Simulation summary

vacuum-separated Hf$_{0.5}$Zr$_{0.5}$O$_2$ (011) slab containing 8 cation layers and constructed from the monoclinic structure (space group P21/c), alternating Hf and Zr planes, 3 HF adsorbed per 38 Å² cell on each surface | r2SCAN+rVV10 (remark: not checked against measurements; sensitive to the arrangement of H) | CN_eff (cation layer 7 from the higher-E$_{vac}$ side) 6.5 | CN_eff (cation layer 8 from the higher-E$_{vac}$ side) 6.5